Simulation summary

compound & space group & case & functional & remark & result & expt. \\
\hline
one Mo atom on free-standing monolayer 1H-WS2 with O in place of one S of the upper face & - & - & rev-vdW-DF2 on r2SCAN+rVV10 geometries & not checked against measurements; assumes that the spin changes freely; a lower state that displaces an atom of the sheet isn't counted & trans-sheet penetration energy barrier measured from the deepest adsorption or binding site 3.88 eV & - \\
antipolar orthorhombic (Pbca) Hf0.5Zr0.5O2 with Ga on 18.8% of the cation sites and compensating vacancies on 4.69% of the O sites & - & stress-free, one quasi-random Hf13Zr13Ga6O61 cell & r2SCAN+rVV10 & not checked against measurements & smallest of the three pseudocubic lattice parameters 4.998 angstrom; intermediate edge length of the pseudocubic cell 5.042 angstrom; longest pseudocubic axis 5.176 angstrom & - \\
PdGa$_5$ & I4/mcm, no. 140 & r2SCAN structure & LAK + Boltzmann transport with a constant relaxation time & the same calculation in r2SCAN missed its lab check on Hall coefficients for a constant mean free path; so anisotropic that a polycrystal's value can lie far from the mean & normal Hall coefficient at 295 K (low field along a, negative for n-type conduction) 5.43 ×10⁻¹⁰ m³/C; initial slope dρ_H/dB of the ordinary Hall resistivity at 295 K for B ∥ c (negative if electron-like) 6.22 ×10⁻¹⁰ m³/C; low-field ordinary Hall constant at 295 K, averaged over field directions (positive if hole-like) 5.69 ×10⁻¹⁰ m³/C & - \\
CH$_3$F/hydroxylated α-Al$_2$O$_3$(0001), bridging OH density 15.3 nm⁻² & - & coverage 0.73 per nm², intact & r2SCAN+rVV10 in VASP & not checked against measurements & adsorbate binding energy E$_b$ (more negative = stronger binding) -0.34 eV & - \\
cubic diamond (C) & - & O–vacancy pair, charge 0, spin 1, about C3v symmetry, nucleus: C with 3 C at 1.49 to 1.50 Å, with the most spin, mean of 3 alike & r2SCAN on HSE06 geometries & in a test radical the isotropic part was over 25% off the all-electron value & carbon-13 contact hyperfine coupling 147 MHz; anisotropic ¹³C HFC A$_{aniso}$ (A∥ = A$_{iso}$ + 2A_aniso) 28.7 MHz & - \\
β-Si$_3$N$_4$(0001) (NH$_2$: 6.0 nm⁻², NH: 6.0 nm⁻²) & - & band of the antisymmetric Mo-C stretch of C bonded to Mo and O (mixed with the skeletal bend at C bonded to Mo and O; 2 modes per cell) at the reacting site after the step Mo(CO)6 → Mo(CO)5* + CO, 1.5 nm² cell & rev-vdW-DF2 & not checked against measurements; the product may have lower forms & IR intensity per cell with the field normal to the surface 1.1 km/mol & - \\
wurtzite-type Zn$_{0.67}$Mg$_{0.33}$O containing Al at 12.5% of cation sites and charge-balancing cation vacancies at 6.25% of cation sites & - & stress-free, one quasi-random Zn23Mg16Al6O48 cell & r2SCAN+rVV10 & not checked against measurements & piezoelectrically stiffened longitudinal sound velocity along the c axis 6.67 km/s & - \\
2H-AlN & - & B on the Al site, net spin 1 μB at charge +1 and 0 μB at charge 0 & HSE06 & from an extrapolated curve; such barriers missed their lab check, and real ones can be far lower & Marcus barrier for conduction-band electron capture by the +1 charge state 1.91 eV; classical hole-capture energy barrier from the crossing of the configuration-coordinate curves, initial charge 0 0.33 eV; Marcus hole-capture barrier, q = 0 0.17 eV & - \\
reaction GaOF(g) + e⁻ → GaF⁺(g) + O(g) + 2e⁻ & - & - & CCSD(T)//ωB97X-D3(BJ) & not checked against measurements & thermochemical onset at 0 K 13.52 eV & - \\
amorphous In-Ga-Zn oxide (In:Ga:Zn = 1:2:1) & - & O atom (bonded to 3 Zn at 1.89 to 1.94 Å), defect-free, quenched sample 3 & LAK on r2SCAN geometries & such values missed their lab check; a learned potential made the glass & ¹⁷O NMR quadrupolar coupling parameter C_Q 3.10 MHz & - \\
polar orthorhombic (Pca21) HfO2 with Si on 6.25% of the cation sites & - & (111) film at -1% biaxial strain, one quasi-random Hf30Si2O64 cell, uniform polarization reversal with oxygen crossing the cation planes, through Pbcm & LDA & not checked against measurements & polarization switching barrier 156.0 meV per formula unit; energy difference between the reversed and initial states at fixed dopant positions -8.0 meV per formula unit; spontaneous polarization P$_s$ (half the switched charge along c) 80.4 μC cm⁻² & - \\
Cu/Cu via interface, fcc (001) on both sides, with 15.6 O atoms/nm² at the interface & - & listed from the bottom up, close-packed rows parallel & r2SCAN & an idealized interface; a lower structure may exist & Q$_{Bader}$/A of the O -17.3 e/nm² & - \\
the aqueous oxidation of the In-P bond of InCl2(H2O)-PH2 (a cluster model of InP) by H2O2 & - & 3 further explicit waters, etchant at 1 mol/L, multistep oxidation & LC-ωPBE-D3(BJ)/SMD//B3LYP-D4 & this method missed its lab check; includes the metal's uptake of water; the metal may hold too few waters & free energy of the pre-reaction complex with respect to the isolated reactants at 25 °C 13.2 kJ mol⁻¹; relative Gibbs free energy of transition state 1 (H transfer, 25 °C, separated reactants = 0) 75.1 kJ mol⁻¹; Gibbs energy of the first intermediate relative to the separated reactants (with the bond whole and no new group other than water on the metal, 25 °C) 25.8 kJ/mol; free energy of the In–O bond-forming/H-transfer transition state TS2 at 25 °C relative to the reactants at infinite separation 72.9 kJ mol⁻¹; Gibbs energy of the 2nd intermediate with respect to the infinitely separated reactants at 25 °C (bond retained, new group other than water coordinated to the metal) 21.9 kJ mol⁻¹; Gibbs energy of the third transition state relative to the separated reactants (P-O forms, In-P breaks and O-O breaks, 25 °C) 126.0 kJ/mol & - \\
[Mn(HO$_2$)(H$_2$O)$_5$]²⁺ complex in water & - & octahedral, quintet, ligand bound by 1 O, protonated at O; ligand, in any protonation state: peroxide & ωB97M-V/SMD//B3LYP-D4 with 12 explicit outer waters & spin-contaminated & total outer-water charge (IAO) 0.79 e & - \\
bare amorphous InGaZnO4 & - & surface O atom (bonded to Ga and In, and to O of the adsorbate; 2.3 Å below the adsorbate-free surface's top heavy atom) beside adsorbed atomic O, coverage 0.86 per nm² & r2SCAN on r2SCAN+rVV10 geometries & one small patch, and a learned potential made the glass; a bond of the surface opens & Bader charge on O in the ground state -0.72 e & - \\
elementary step SiCl(CH$_3$)$_3$* + * → SiCl(CH$_3$)$_2$* + CH$_3$* on Ru(0001) & - & - & optB88-vdW//rev-vdW-DF2 & the same calculation in rev-vdW-DF2 missed its lab check; only an estimate, as no saddle converged; further bonds break past the saddle & activation energy from the adsorbed reactant 1.06 eV; saddle-point energy with respect to the gaseous reactant 0.28 eV & - \\
Hacac adsorbed on Ir(211) & - & Hacac: acetylacetone (enol) & detailed balance with unit sticking on RPBE//rev-vdW-DF2 & the same calculation in rev-vdW-DF2 missed its lab check on binding energies & log10(k$_{des}$/s⁻¹) at 200 °C 11.1; log10(k$_{des}$/s⁻¹) at 300 °C 12.4; log10(k$_{des}$/s⁻¹) at 400 °C 13.3 & - \\
Ruddlesden-Popper Sr2TiO4 with 1 La for Sr and 1 Sc for Ti in 4 formula units & - & lowest arrangement found, stress-free, space group P1, the ideal Ruddlesden-Popper cell's axes a ≤ b & PBEsol & not checked against measurements; the cell is polar, so this may be a frozen ferroelectric's response; includes local shifts around the defects & point-charge polarization with formal ionic charges 4.3 μC cm⁻² & - \\
amorphous HfO$_2$ with 6.7 OH/nm² & - & dichlorobis(cyclopentadienyl)hafnium adsorbed on a full inhibitor layer of (dimethylamino)trimethylsilane (bound by SiMe3(NMe2) + H* → SiC3H9* + C2H7N; 2.5 per nm²), less one molecule per cell,, 1.19 nm² cell & r2SCAN+rVV10 & not checked against measurements; one patch of a glass that a learned potential made & ΔE$_{ads}$ for the molecularly adsorbed state (negative = stable) -1.06 eV & - \\
3C-SiC & F-43m & Cd on Si's site, charge +1, 3 unpaired electrons, no free-carrier scattering, 1e20 defects/cm³ & r2SCAN + T-matrix and Boltzmann transport & this method missed its lab check on dopants that give free carriers; leaves out scattering by the defect's spin or reorientation & average phonon-defect scattering rate at 2 THz due to the mass difference only 0.75 ns⁻¹; average phonon-defect scattering rate at 3 THz due to the mass difference only 5.8 ns⁻¹; average phonon-defect scattering rate at 4 THz due to the mass difference only 40 ns⁻¹; average phonon-defect scattering rate at 6 THz due to the mass difference only 350 ns⁻¹; average phonon-defect scattering rate at 8 THz due to the mass difference only 85 ns⁻¹; average phonon-defect scattering rate at 12 THz due to the mass difference only 58 ns⁻¹ & - \\
adsorbate-free Si(100)-p(2×2) with tilted Si–Si dimers & - & etch step SOCl2(g) → Cl (on 1 Si) + SOCl (on 1 Si) (SOCl2 breaking its S-Cl bond), 1.18 nm² cell & HSE06-D3(BJ)//r2SCAN+rVV10 & not checked against measurements; its electronic state is in doubt & product energy relative to the separated reactants -3.07 eV & - \\
amorphous SiO2 with 4.1 OH per nm² & - & C atom (in a molecule with no bond to the surface; bonded to 2 H, C and S) of intact adsorbed EtSH, coverage 0.69 per nm² & PBEsol ΔSCF on r2SCAN+rVV10 geometries & its lab check passed, but had no case like this; one small patch, and a learned potential made the glass; the surface is metastable, as it has a lower form & C 1s BE (vs. E$_{vac}$ of the adsorbate-free surface, one-point calibration to experiment) 291.05 eV & - \\
free pair of neutral oxygen and mercury atoms & - & lowest electronic state found, spin-unrestricted & scalar-relativistic r2SCAN & - & difference between the numbers of majority- and minority-spin electrons at 0.5 Å 0.00; difference between the numbers of majority- and minority-spin electrons at 0.6 Å 0.00; difference between the numbers of majority- and minority-spin electrons at 0.7 Å 0.00; difference between the numbers of majority- and minority-spin electrons at 0.8 Å 0.00; difference between the numbers of majority- and minority-spin electrons at 0.9 Å 0.00; difference between the numbers of majority- and minority-spin electrons at 1 Å 0.00 & - \\
In-doped wurtzite GaN with In on 33.3% of cation sites & - & (0001) film at +2% biaxial strain, one quasi-random Ga32In16N48 cell, lowest unconstrained path found for polarization reversal in 48 formula units & HSE06 on r2SCAN+rVV10 geometries & not checked against measurements & polarization switching barrier 92.0 meV per formula unit & - \\
a stack of SiO2 on Si(111) (model 2) & - & interface 1 & HISS & one small model of the interface; the same calculation in HSE06 missed its lab check & height of the Si valence band maximum above that of amorphous SiO$_2$ 4.29 eV; ΔE$_C$ = E$_C$(a-SiO$_2$) − E$_C$(Si) 2.84 eV & - \\
gas-phase reaction Y(EtCp)3 + NH3 → Y(EtCp)2(NH2) + EtCpH & - & - & ωB97M-V//PBE0-D3(BJ) & not checked against measurements & heat of reaction at 298 K (ΔH, negative if exothermic) 89.2 kJ mol⁻¹; Gibbs free energy of reaction at 298 K and 1 bar 72 kJ mol⁻¹; Gibbs free energy of reaction at 500 K and 1 bar 60 kJ mol⁻¹; Gibbs free energy of reaction at 700 K and 1 bar 47 kJ mol⁻¹ & - \\
bare TiN(100) surface & - & MoCl5 adsorbed on a full inhibitor layer of 1,3-dimethylimidazol-2-ylidene (bound by IMe → C5H7N2* + ½ H2; 3.4 per nm²), less one molecule per cell,, 1.78 nm² cell & rev-vdW-DF2//r2SCAN+rVV10 & not checked against measurements; its electronic state is in doubt & ΔE$_{ads}$ for the molecularly adsorbed state (negative = stable) -5.06 eV & - \\
ZrP & Fm-3m, no. 225 & - & r2SCAN & - & a-axis length 5.2914 angstrom & a = 5.263 Å (α, NaCl type) \\
Y-doped wurtzite AlN with Y on 50% of cation sites & - & stress-free, one quasi-random Al24Y24N48 cell, single domain & HSE06 & not checked against measurements & piezoelectric coefficient e$_{33}$ 2.67 C/m²; piezoelectric coefficient e$_{31}$ -0.78 C/m²; piezoelectric coefficient e$_{15}$ -0.25 C/m²; piezoelectric stress constant e$_{31}$,f of a clamped thin film -2.56 C/m² & - \\
gaseous SiH2(NMe3) & - & name: dihydrido(trimethylamine)silicon & ωB97M-V//ωB97X-D3(BJ) & the ion is at best metastable & contribution of silicon 3p atomic orbitals to the molecular orbital holding the excess electron in the dissociated anion 97 %; root-mean-square (RMS) radius of the attached electron's orbital in the fragmented anion 2.1 angstrom & - \\
L12 Al$_3$Sc Σ5 (210)[001] symmetric tilt boundary with Mn replacing Al & - & 0.89 solute atoms per nm² & r2SCAN + Landauer transport & this method missed its lab check on pure metals' clean boundaries; what a magnetic solute adds depends strongly on the functional; may not be converged & RA_↑ 4.11 fΩ m²; RA of the spin-down channel alone 3.46 fΩ m² & - \\
native copper oxide modeled as Cu$_2$O(100) with 5.6 bridging OH nm⁻² & - & MoCl5 adsorbed on a full inhibitor layer of acetic acid (bound by AcOH + OH* → C2H3O2* + H2O; 5.6 per nm²), 1.43 nm² cell, gas at 10 Pa & transition-state theory on r2SCAN+rVV10 & not checked against measurements; its electronic state is in doubt; with estimated vibrations & log10 θ$_{eq}$ of the intact molecule at 400 °C, neglecting reactions -5.6 & - \\